Task: estimate the DFT (r2SCAN) result for YCrFe$_{11}$ [Imm2].
Answer: field gradient Vzz (Y) 2.41 ×10²¹ V/m², field gradient's asymmetry (Y) 0.36, field gradient Vzz (Cr) -2.90 ×10²¹ V/m², field gradient's asymmetry (Cr) 0.66, quadrupole coupling size (Cr) 10.5 MHz and highest NQR line (Cr) 5.63 MHz

Task: estimate the r2SCAN+rVV10 result for Ca$_{7}$SBr$_{12}$ [R$\bar{3}$].
Answer: field gradient Vzz (S) -0.20 ×10²¹ V/m², field gradient's asymmetry (S) 0.00, quadrupole coupling size (S) 0.338 MHz and highest NQR line (S) 0.169 MHz